First-principles data

Within r²SCAN, an O atom (bonded to 2 In and 1 Zn; to 3 In and 1 Zn without the defect; 2.40 Å from the defect) at an O vacancy holding one H (charge -1; as H on metal; the missing O was bonded to 3 In and 1 Ga; nearest metals Ga at 1.6 Å, In at 2.2 Å, In at 2.4 Å, In at 2.5 Å and Ga at 3.4 Å) in a-InGaZnO (In:Ga:Zn = 2:1:2) (remark: not checked against measurements; a learned potential made the glass; it may ionize in a larger cell; metals trap two of the electrons, and in HSE06 such forms are almost never as stable as charge +1; includes a lasting rearrangement of the glass; without the cell's charged background, about 0.2 eV higher per unit of positive charge; with the core hole its sign may differ) is found to have an O 1s binding energy shift in the initial-state approximation, relative to the O mean in the pristine film of -0.78 eV and a change in the atom's initial-state O 1s binding energy on introducing the defect of -0.70 eV. An O atom (bonded to 2 Ga and 1 Zn; 3.35 Å from the defect) at an O vacancy holding two H (charge +2; as one H on metal and a hydroxyl; the missing O was bonded to 1 Ga and 3 Zn; nearest metals Ga at 1.7 Å, Zn at 2.1 Å, Zn at 2.2 Å, Zn at 2.7 Å and Ga at 3.0 Å) in a-InGaZnO (In:Ga:Zn = 1:3:2) was studied in r²SCAN (remark: not checked against measurements; a learned potential made the glass; includes a lasting rearrangement of the glass; without the cell's charged background, about 0.2 eV higher per unit of positive charge; with the core hole its sign may differ), where its O 1s binding energy shift in the initial-state approximation, relative to the O mean in the pristine film equals -0.27 eV and its change in the atom's initial-state O 1s binding energy on introducing the defect equals -0.06 eV. An O atom (bonded to 2 In and 1 Ga; 2.91 Å from the defect) at an O vacancy (charge 0; the missing O was bonded to 1 In, 1 Ga and 1 Zn; nearest metals Ga at 1.5 Å, In at 1.9 Å, Zn at 2.5 Å, Ga at 3.4 Å and Zn at 3.5 Å) in amorphous In-Ga-Zn oxide (In:Ga:Zn = 2:1:1) was studied in r²SCAN (remark: not checked against measurements; a learned potential made the glass; with the core hole its sign may differ), where its O 1s binding energy shift in the initial-state approximation, relative to the O mean in the pristine film equals -0.14 eV and its change in the atom's initial-state O 1s binding energy on introducing the defect equals -0.23 eV. An O atom (bonded to 1 In, 1 Ga and 2 Zn; 2.64 Å from the defect) at an O vacancy holding one H (charge +1; as H on metal; the missing O was bonded to 1 Ga and 3 Zn; nearest metals Ga at 1.9 Å, Zn at 2.1 Å, Zn at 2.7 Å, Zn at 3.3 Å and Zn at 3.4 Å) in low-density a-InGaZnO4 model with ρ = 5.53 g·cm⁻³ was studied in r²SCAN (remark: not checked against measurements; a learned potential made the glass; without the cell's charged background, about 0.2 eV higher per unit of positive charge; with the core hole its sign may differ), where its O 1s binding energy shift in the initial-state approximation, relative to the O mean in the pristine film equals 0.39 eV and its change in the atom's initial-state O 1s binding energy on introducing the defect equals 0.07 eV.